Computed values

MgHg3ZnTe5 (space group R3m); HSE06; formation energy -0.49 eV per atom
monoclinic SnCu2In2 (space group No. 15); HSE06 (remark: doubtful: it includes the strain energy of another functional's geometry); formation energy 0.03 eV per atom
tetragonal Zn4TaZr5 (space group No. 123); GGA-PBEsol; formation energy -0.21 eV per atom
orthorhombic Sn6In2Cd (space group No. 71); SevenNet-0 (machine-learned potential); formation energy 0.02 eV per atom